HSE06+SOC gives P for Si in plane 3 (site 1, with 2 Ge and 2 Si as neighbours) at a contact of amorphous Ti0.50(Si,Ge)0.50 on Si0.5Ge0.5, sample 9 a segregation energy relative to the bulk of -0.309 eV and a change in electron Schottky barrier height of -0.462 eV. r2SCAN (CP2K, on a learned potential's structure) predicts that P hopping along O-Si⁴⁺-O in amorphous SiO2, model A (around 134: Si-O-Si 171° and 138°) has a defect formation energy relative to the atom in c-Si of 3.26 eV and an energy difference for the hop (final minus initial) of -0.701 eV. r²SCAN predicts that the Sb-for-Si substitution in layer 3 of a-Ti₀.₅₀(Si,Ge)0.50/Si₀.₅Ge₀.₅ interface sample 7 (site 1, NN: 3 Ge + 1 Si) has a ΔV (doped − undoped) of 8.99 Å^3, a residual energy (dopant removed) of 0.00049 eV and a magnitude of the residual volume change ΔV_res after dopant removal of 0.052 Å^3. PET-MAD (a learned potential) predicts that a (10-11) grain boundary in Ru with C in hole 3 and C for its tight atom has an E_seg per defect of -0.535 eV, a GB energy of -0.901 J m⁻² and a grain boundary excess volume of 1.01 Å. PET-MAD (a learned potential) gives a Σ9(221) grain boundary in Cu with C in hole 1 and C in hole 3 and C for its roomy atom and C for its tight atom an E_seg per defect of -0.532 eV, a GB energy of -0.903 J m⁻² and a grain boundary excess volume of 1.55 Å. PET-MAD (a learned potential) gives oxygen on a monolayer of Rh on Ir(111), after 30 L of O2 at 400 K a ΔE_ads for the last O atoms to adsorb of -1.63 eV and an integral adsorption energy per O atom of -2.44 eV. LDA (CP2K, on a learned potential's structure) predicts that a Σ5(310) grain boundary in Cu with S in hole 1 has a specific grain boundary resistance of 0.8562 fΩ m². LDA (SIESTA, unrelaxed, minimal basis) predicts that the (112̄1) ruthenium grain boundary has a specific grain boundary resistance of 0.3016 fΩ m².